First-principles data

compound; space group; system; theory; remark; result
orthorhombic Hf₂TiCN₂; Imm2, No. 44; -; DFT-r2SCAN; -; electronic density of states near the Fermi level (within about 0.4 eV) 0.296 states/eV per atom
beta-LiAl; Fd-3m; -; DFT (LDA); doubtful; electronic density of states near the Fermi level (within about 0.4 eV) 0.169 states/eV per atom
Bi₃SbTa₄Se₁₆; -; 2D form; DFT-PBEsol; -; "electronic density of states near the Fermi level (within about 0.4 eV) 0.291 states/eV per atom; enthalpy of mixing from the two-dimensional end members SbTaSe₄ and BiTaSe₄ of the same structure type 0.358 meV atom⁻¹"
orthorhombic TiTaAl₆; Cmmm, No. 65; In_Al center (site 3 of 3), 1/24 substitution; DFT-PBEsol; -; electronic density of states near the Fermi level (within about 0.4 eV) 0.326 states/eV per atom
trigonal MoVS₂Se₂; P3m1, No. 156; Sb_Se center (next to 3 Mo), 1/8 substitution; DFT (LDA); -; "electronic density of states near the Fermi level (within about 0.4 eV) 0.549 states/eV per atom; net magnetic moment of the simulation cell (spin only) 0.016 Bohr magnetons; maximum site-projected spin moment 0.006 Bohr magnetons"
monoclinic Hf₃Zr₂N₅; C2/m, No. 12; Sc_Zr center, 1/6 substitution; DFT-PBEsol; -; electronic density of states near the Fermi level (within about 0.4 eV) 0.300 states/eV per atom
monoclinic Zr₃Ti₂C₅; C2/m, No. 12; -; DFT-PBE; -; electronic density of states near the Fermi level (within about 0.4 eV) 0.166 states/eV per atom
trigonal WSiC₂; P3m1, No. 156; B_C center (next to 4 Si), 1/16 substitution; LAK; -; electronic density of states near the Fermi level (within about 0.4 eV) 0.254 states/eV per atom